Task: estimate the r2SCAN+rVV10 result for a shorted capacitor of tetragonal (P4mm) KNbO3 (001) between Al(001) electrodes (17 cation planes thick, ending in KO, fcc Al strained to fit the film, abrupt single-domain model) (remark: not checked against measurements; an electrode reconstructed).
Answer: out-of-plane strain at the film centre with respect to bulk constrained to the same in-plane lattice -1.0 %